DFT results

polar o-phase (Pca21) ZrO2 (011) film with 8 layers of metal ions and vacuum on both sides, polarization along c, 1 F⁻ adsorbed on the positive surface and 1 H⁺ on the negative surface per 38 Å² cell by one-shot HSE06 on r2SCAN+rVV10 orbitals and geometries (remark: this method missed its lab check; sensitive to the arrangement of H; the k-mesh can miss a band edge) => bulk-based ionization potential (IP) of the positive polar face 9.24 eV, ionisation energy I from bulk E_v at the surface with negative bound charge 6.86 eV
cubic Cu (space group Fm-3m), F_Cu–P_Cu defect pair, 108-site supercell, pair separation 3.22 Å, lattice-site separation 3.57 Å, 4 common host neighbors by DFT-r2SCAN => change in relaxation volume upon pair formation -0.3 Å^3, largest shift in position of any host atom 0.06 angstrom, partial charge on fluorine from Bader analysis -0.76 e, shortest F-Cu interatomic distance 2.25 angstrom, F off-site displacement 0.38 angstrom, partial charge on phosphorus from Bader analysis -0.60 e
hydroxylated monoclinic HfO2(-111) slab with a terminal OH density of 2.3 nm⁻² and a bridging OH density of 2.3 nm⁻², reaction aniline → NHPh* + H* (by N-H scission), 10 Pa gas pressure, 1.31 nm² cell by transition-state theory on r2SCAN+rVV10 (remark: this method missed its lab check on sticking probabilities; the adsorbed and transition states count from slightly different forms of the surface; the product can fall back, so it assumes a further step that takes 1 s; the reference surface relaxed to a lower form; the surface rearranged as it relaxed; with estimated vibrations) => log10 of the net rate per site in s⁻¹ at 150 °C, for this reaction in the absence of competing ones -7.6, log10 of the net rate per site in s⁻¹ at 250 °C, for this reaction in the absence of competing ones -6.0, log10 of the net rate per site in s⁻¹ at 350 °C, for this reaction in the absence of competing ones -6.0, log10 of the net rate per site in s⁻¹ at 450 °C, for this reaction in the absence of competing ones -7.0
CH2C adsorbed on N-terminated ε-TaN(10-11) by rev-vdW-DF2 (remark: this method missed its lab check) => formation energy ΔE_f with respect to gaseous CH4 and H2 1.38 eV
substitutional nitrogen impurity (N_O) in low-density (5.24 g cm⁻³) amorphous InGaZnO4, 3-fold O site, pre-defect distances 1.86/1.88 Å to Ga and 2.04 Å to Zn by DFT-HSE06 (remark: a learned potential made the glass; not checked against measurements, and a related check on crystals missed; a single hole may be bound too weakly; one site in one model) => (1+/0) defect level below the bottom of the conduction band 1.32 eV, (0/1-) defect level below the bottom of the conduction band 0.69 eV, (1+/0) defect level above the top of the valence band 1.35 eV, (0/1-) defect level above the top of the valence band 1.97 eV
(2×2)-O/Ru(0001) (0.25 ML, hcp hollow), C atom (bonded to N and 3 C) of intact adsorbed tBuNH2, surface coverage 0.99 nm⁻² by RPBE ΔSCF on r2SCAN+rVV10 geometries (remark: not checked against measurements; the hole is probably overscreened in this small cell) => core-level C 1s binding-energy shift (relative to C bonded to N and 3 C in gaseous tBuNH2, after adding the adsorbate-free surface's work function) -0.33 eV
bare (110) face of molybdenum, inhibitor layer of hexamethyldisilazane (bound by SiMe3(NHSiMe3) → SiC3H10N* + SiC3H9*), 1.54 nm² surface unit cell, packing density 0.7 molecules/nm² by r2SCAN+rVV10 => average N-Mo bond length to the surface 2.20 angstrom, average Bader partial charge of the largest surface-bound fragment of a molecule -0.62 e, Δμ per cell vs. the uninhibited surface (positive for positive end outward) 0.81 e Å
hexagonal close-packed Zn by DFT-HSE06 (remark: not checked against measurements) => product of bulk resistivity and electron mean free path for current along a, with constant mean free path 10.5 ×10⁻¹⁶ Ω m², ρλ along the c axis at constant λ 7.82 ×10⁻¹⁶ Ω m², (ρ₀λ)_avg, average over transport directions, constant mean free path 9.45 ×10⁻¹⁶ Ω m²
reaction Ta(CH3)3Cl2* + Al(CH3)2* → Ta(CH3)3Cl* + Al(CH3)2Cl* on the Al-terminated Al3Ta(110) surface by harmonic transition-state theory on RPBE//rev-vdW-DF2 (remark: only an estimate, as no saddle converged) => base-10 logarithm of the per-site reverse rate constant in s⁻¹ at 300 °C and unit coverages -0.5
amorphous SiO2 with 4.1 OH per nm², reaction [C2H2N3]* + HfCp(NMe2)3 → NMe2* + [C2H2N3]Hf(C5H5)(NMe2)2 (HfCp(NMe2)3 = (cyclopentadienyl)tris(dimethylamido)hafnium) at a full inhibitor layer of 1,2,4-triazole (bound by triazole + OH* → C2H2N3* + H2O; 3.4 per nm²), less one molecule per cell,, 1.45 nm² cell by HSE06-D3(BJ)//r2SCAN+rVV10 (remark: not checked against measurements; a higher saddle may lie on the way; an unconfirmed saddle; one patch of a glass that a learned potential made; the slab has a lower form) => TS energy relative to separated reactants -0.28 eV, E_TS − E_IS, with the adsorbed state as initial state (IS) 0.70 eV
ZnMe2 adsorbed on hydroxylated wurtzite ZnO(0001), with 5.6 bridging OH per nm², molecular adsorption, coverage 0.92 nm⁻² by r2SCAN+rVV10 (remark: the slab has an unscreened polarization field; at best metastable, as a reacted form is lower in r2SCAN+rVV10; a bond of the surface opens) => minimum Zn–Zn bond length, adsorbate to surface 2.59 angstrom, shortest C(adsorbate)-Zn(surface) bond length 2.28 angstrom, shortest Zn(adsorbate)-O(surface) bond length 1.92 angstrom, largest change in d(Zn–C) from the free to the adsorbed molecule 0.142 angstrom, largest change in d(C–H) from the free to the adsorbed molecule 0.010 angstrom
amorphous In-Ga-Zn oxide (In:Ga:Zn = 1:1:2), O atom (bonded to 1 Ga and 2 Zn; 3.05 Å from the defect) at an O vacancy holding one H (charge +1; as H on metal; the missing O was bonded to 2 In and 2 Zn; nearest metals Zn at 1.9 Å, In at 2.1 Å, In at 2.5 Å, Zn at 3.0 Å and Ga at 3.4 Å) by HSE06 on r2SCAN geometries (remark: such values missed their lab check; a learned potential made the glass) => ¹⁷O QCC (C_Q) 5.34 MHz
bare Ru(0001) versus methylated amorphous SiO2 (a model of SiOCH), with 2.8 Si-CH3 and 1.4 OH per nm², initial uptake of bis(ethylcyclopentadienyl)ruthenium after the inhibitor acetylacetone (enol) (100 Pa; a layer with a one-molecule gap in each cell wherever it stays), under 10 Pa of precursor by transition-state theory on optB88-vdW//r2SCAN+rVV10 (no better than guessing on published processes) (remark: r2SCAN+rVV10 missed its lab check on sticking probabilities; first steps on ideal surfaces, not a film's selectivity; one patch of a glass that a learned potential made; the limits are for a further step that takes 1 s or no time; the slab may have a lower form; this approach missed its lab check on selectivity; uptake on Ru(0001) may be too high; uptake on SiOCH may be too high) => lower bound on the base-10 logarithm of the uptake rate on Ru(0001) relative to SiOCH at 150 °C 14.3, upper limit of log10 of the uptake rate on Ru(0001) over that on SiOCH at 150 °C 18.0
cubic Hf3N4 (space group I-43d) by RPBE//rev-vdW-DF2 (remark: not checked against measurements) => ΔH_f(298 K) from Hf(s) and N2(g, 1 bar), harmonic approximation -1.304 eV atom⁻¹
Si0.5Ge0.5(100)-(2×1), with one Cl on each dimer atom, etch step (*Si)GeCl3 → *SiCl + GeCl2(g) (GeCl2 leaving; once the site has reacted with 2 HCl), at the Ge that starts bonded to Cl at 2.15, Cl at 2.16, Cl at 2.16 and Si at 2.45 Å, whose 2.16 Å bond breaks, whose 2.45 Å bond breaks, 1.22 nm² cell by HSE06-D3(BJ)//r2SCAN+rVV10 with a ωB97M-V cluster correction (remark: r2SCAN+rVV10 missed its lab check on barriers; includes the strain of a crowded layer; one random arrangement of the alloy) => E_a 1.00 eV
dissociative (e,2e) reaction of gas-phase SiH(CF3) leading to atomic H and rearranged Si(CF3)⁺ by ωB97M-V//ωB97X-D3(BJ) (remark: not checked against measurements) => 0 K thermochemical limit for the reaction 9.68 eV
α-Al2O3, interstitial Ni atom, most favourable atomic arrangement for each defect charge by DFT-r2SCAN (remark: the supercell may bias an open shell's anisotropy; not checked against measurements) => dE_f/dε_∥ ((001) biaxial strain, tension positive, charge state +1, E_F = E_VBM) -105 meV/%, strain derivative of the defect formation energy for uniaxial stress along [100] (tensile strain positive), charge state +1, E_F at the VBM, minimum over defect orientations -65 meV/%, max. dE_f/dε over orientations (uniaxial stress ∥ [100], tensile ε > 0, q = +1, E_F = E_VBM) -21 meV/%
amorphous Ga-Zn oxide (Ga:Zn = 1:2), O atom (bonded to 1 Ga and 3 Zn at 1.87 to 2.18 Å), defect-free, quenched sample 1 by r2SCAN with semicore states (remark: such values missed their lab check; a learned potential made the glass) => ¹⁷O QCC (C_Q) 1.64 MHz
amorphous 1:3:2 indium-gallium-zinc oxide, O vacancy (charge +1; the missing O was bonded to 1 In and 2 Zn; nearest metals In at 2.0 Å, Zn at 2.0 Å, Zn at 2.5 Å, In at 3.4 Å and In at 3.4 Å) by LAK on r2SCAN geometries (remark: not checked against measurements; a learned potential made the glass; this form is never the stable one in HSE06) => standard deviation of the full EPR spectrum due to In, Ga and H hyperfine splittings 322.4 mT, rms EPR linewidth ΔB_rms (whole pattern, In, Ga and H hyperfine structure, top-contributing nucleus left out) 7.5 mT, spin participation ratio (as a fraction of a cell of about 170 atoms) 0.046
dissociative electron capture by gaseous TaF2Cl3 to give TaFCl3 + F⁻ by PBE0-D3(BJ)//ωB97X-D3(BJ) (remark: not checked against measurements) => 0 K thermochemical limit for the reaction 2.23 eV
interface between SiO2 and Si(001) in model 2, Si dangling bond (backed by three Si, a centre of the Pb family) near the interface, 1.1 Å into the Si from interface 1, total charge 0, reaction: Si• + H2 → Si-H + H by r2SCAN + transition-state theory with a kT/h prefactor (remark: one path at one site in one model; the released atom ends up bonded, not free; the same calculation in HSE06 missed its lab check) => log10(k_forward [s⁻¹]), ZPE included, at 125 °C 3.7, log10(k_forward [s⁻¹]), ZPE included, at 400 °C 7.7
interstitially incorporated Y in amorphous Al2O3, net charge +3, Fermi energy at midgap, cell average over ground-state sites by PBEsol on r2SCAN geometries (remark: not checked against measurements; a learned potential made the glass; the glass settled further in some cells) => formation energy in the Y-rich limit (bulk Y reference) -3.92 eV, formation energy with μ_Y set to the energy of an isolated Y atom -8.53 eV
α-quartz GeO2 (space group P3_121), N on the O site, charge 0, spin 1/2, about C1 symmetry, nucleus: N with 2 Ge at 1.82 to 1.83 Å, part of the defect and with the most spin by DD-PBE0 on HSE06 geometries => ¹⁴N isotropic hyperfine coupling constant 28.4 MHz, ¹⁴N anisotropic hyperfine constant b (A∥ = a + 2b) 41.8 MHz, integrated spin magnetization in the atom's Voronoi volume 0.934 electrons
bare WC(0001), ending in W versus amorphous SiO2 with 4.1 OH per nm², initial uptake of HfCl4 with no inhibitor, under 10 Pa of precursor by transition-state theory on rev-vdW-DF2//r2SCAN+rVV10 (no better than guessing on published processes) (remark: this method missed its lab check on sticking probabilities; first steps on ideal surfaces, not a film's selectivity; one patch of a glass that a learned potential made; the slab has a lower form; this approach missed its lab check on selectivity; uptake on WC(0001) may be too high) => log₁₀(r(WC(0001))/r(SiO2)), T = 150 °C 0.1, log₁₀(r(WC(0001))/r(SiO2)), T = 250 °C 0.4, log₁₀(r(WC(0001))/r(SiO2)), T = 350 °C 1
amorphous In-Ga-Zn oxide (In:Ga:Zn = 10:1:1), H atom (neighbours In at 1.87 Å (which has 4 O), In at 1.95 Å (4 O); nearest O at 2.76 and 2.82 Å) at an O vacancy holding one H (charge 0; as H on metal; the missing O was bonded to 4 In; nearest metals In at 1.9 Å, In at 2.3 Å, Zn at 2.6 Å, In at 2.8 Å and In at 2.9 Å) by LAK on r2SCAN geometries (remark: not checked against measurements; a learned potential made the glass; it may ionize in a larger cell; this form is never the stable one in HSE06) => ¹H a_iso 27.3 MHz, ¹H hyperfine interaction along the principal axis of weakest coupling 25.2 MHz, intermediate-magnitude principal value of the ¹H hyperfine tensor 25.7 MHz, ¹H hyperfine interaction along the principal axis of strongest coupling 30.8 MHz
gaseous Mo(PF3)4⁻, doublet, anion of: tetrakis(trifluorophosphine)molybdenum by ωB97X-D3(BJ) => shortest Mo–P bond length (central atom to ligand) 2.189 angstrom, center-to-ligand d_max(Mo–P) 2.290 angstrom, smallest P–Mo–P bond angle 86 °, largest phosphorus–molybdenum–phosphorus bond angle 166 °
orthorhombic NiBi3 (space group Pnma), r²SCAN meta-GGA geometry, axes labelled c, a, b from longest to shortest by r2SCAN + Boltzmann transport with a constant mean free path (remark: this method missed its lab check; without dispersion, so weakly bound layers or chains may lie too far apart; so anisotropic that a polycrystal's value can lie far from the mean) => Hall carrier density at 295 K from the absolute value of the average Hall coefficient 1.51 ×10²² cm⁻³, carrier Hall mobility normalised to a mean free path of 1 nm at 295 K 1.78 cm²/(V s)
atomic H adsorbed on Rh(111) precovered with 1.9 (Cp) per nm², 1.57 nm² cell by rev-vdW-DF2 (remark: this method missed its lab check on clean surfaces; the clean surface's cell may differ in width) => E_ads − E_ads(clean surface), positive if weaker 0.02 eV
gaseous ClF⁺, doublet, cation of: chlorine monofluoride by ωB97X-D3(BJ) => Hirshfeld charge of the chlorine atom 0.81 e, Hirshfeld charge of the fluorine atom 0.18 e, net Hirshfeld spin population at the Cl site 0.77, net Hirshfeld spin population at the F site 0.23
clean (100)-oriented TiN surface, N atom (bonded to 2 C and Si) of intact adsorbed SiH(NMe2)3, surface coverage 0.86 nm⁻² by r2SCAN ΔSCF on r2SCAN+rVV10 geometries (remark: its lab check passed, but had no case like this; the hole is probably overscreened in this small cell) => N 1s core-level binding energy (CLBE, Fermi-level reference, aligned to one measured peak) 399.45 eV, N 1s core-level shift with respect to the substrate line 2.23 eV, final-state component of the N 1s CLS (referenced to the substrate line) 1.90 eV
Si, Si vacancy neighboring a substitutional Bi atom, M_tot = 1 μ_B at q = 0, M_tot = 2 μ_B at q = -1 by DD-r2SCAN + one-dimensional multiphonon theory with HSE06 coupling (remark: the spin is unsure; may be a broken-symmetry spin state; other routes probably dominate; such values missed their lab check badly, and real capture can be far faster) => electron capture cross section by direct multiphonon emission at 300 K for the defect in charge state 0 7.5e-18 cm²
Al-substituted rutile TiO2 (8-f.u. supercell, 2 Al_Ti, 1 oxygen vacancy), fully strained (110) epilayer on IrO2, lowest-energy configuration sampled, SG Cm, axes as in ideal rutile, a ≤ b by DFT-PBEsol (remark: the same calculation in PBEsol on the r2SCAN+rVV10 structure missed its lab check) => optical relative permittivity parallel to a 5.65, ε^∞_bb 5.65, ε_∞ along c 6.04